Computed values

Q: What does r²SCAN+U+rVV10 give for a (01-1) slab of LiCrF6 (P-1, triclinic)?
A: The specific surface energy is 0.2 J m-2.

Task: estimate the r²SCAN+rVV10 result for the (001) surface of CsPa3O2N4 (P21/c).
Answer: specific surface energy 0.5 J m-2

Task: estimate the DFT-r2SCAN result for the (10-11) surface of Ta8Os3Ir5Be3Al3Sn5 (R3m) (remark: may be polar).
Answer: specific surface energy 2.0 J m-2

Task: estimate the DFT-r2SCAN result for the (211) surface of Ti3GeO8 (P4122).
Answer: specific surface energy 1.1 J m-2

Q: What does DFT-r2SCAN give for a (331) slab of pyrochlore Pt2In2O7 (remark: may be polar)?
A: The specific surface energy is 2.0 J m-2.

Task: estimate the DFT-r2SCAN result for a (010) slab of LiThCu4 (Cmmm, orthorhombic).
Answer: specific surface energy 1.3 J m-2

Q: What does DFT-r2SCAN give for a (100) slab of Sc2CO (Fd-3m, cubic)?
A: The specific surface energy is 1.3 J m-2.

Task: estimate the r²SCAN+rVV10 result for a (102) slab of KPtGa6 (P4/mmm, tetragonal) (remark: perhaps lowered by a distortion).
Answer: specific surface energy 1.0 J m-2